DFT results

Calculations on Ag2ZnSiS2TeSe (P1) with DFT-LDA (remark: doubtful: it includes the strain energy of another functional's geometry) yield an energy of mixing ΔE_mix (reference states: Ag2ZnSiS2Te2 and Ag2ZnSiS2Se2, both in space group C2) of 3.195 meV/atom.